DFT results

formula & symmetry & case & method & result \\
\hline
MgHg$_3$S$_4$ & I$\bar{4}$2m & - & hybrid DFT (HSE06) & cell volume per atom 25.1 Å^3/atom \\
Sc$_2$InS & P6$_3$/mmc & - & r²SCAN+rVV10, for its lowest face & surface energy 1.08 J/m²; Φ 3.43 eV \\
Cu2PS4 & I-42m & - & DFT (r2SCAN) & largest atomic magnetic moment 0.20 μ_B; μ$_{0M}$ 0.07 T; Fermi-level spin polarization magnitude 64 %; energetic preference for ferromagnetism over the lowest-lying alternative ordering 8 meV per magnetic atom \\
Nb$_3$VSe$_6$ & P6$_3$22 & - & r²SCAN+rVV10 & ΔE$_f$ -1.12 eV per atom \\
Hf$_2$ZnN & P6$_3$/mmc & - & DFT (r2SCAN) & crystallographic density D$_x$ 11.66 g/cm^3; energy relative to the most stable decomposition products 96 meV atom⁻¹; atomisation energy per atom 5.79 eV per atom; DOS at E$_F$ 0.37 per eV per atom \\
Ta$_4$GeB(001) slab & P4/nbm & - & DFT (r2SCAN) & work function 4.63 eV \\
Sr$_2$MnZn$_2$As$_2$O$_2$(107) slab & I4/mmm & - & DFT (r2SCAN) & surface formation energy 0.84 J/m² \\
NaPb4Se5 & Immm & (011) surface & r²SCAN+rVV10 & work function 4.50 eV \\
LaAlTeO$_6$ & P312 & - & hybrid DFT (HSE06) & theoretical E$_g$ 5.47 eV \\
Zr$_5$BBi$_3$ & P6$_3$/mcm & - & DFT (r2SCAN) & theoretical E$_g$ 0.00 eV \\
Cs$_{16}$Hg$_7$SnI$_8$Br$_{24}$ & Cm & - & the Bethe-Salpeter equation (on r²SCAN's bands) & BSE-calculated electron–hole binding energy of the lowest-lying spin-singlet exciton 0.650 eV; first bright exciton energy above S$_1$ 342 meV; energy of the first non-dark singlet exciton relative to the lowest singlet 12 meV; exciton singlet–triplet splitting 272.9 meV \\
Na$_3$Ir$_4$Ge$_4$ & I$\bar{4}$3m & - & DFT (PBEsol) & shear modulus μ 43 GPa; Young modulus 116 GPa \\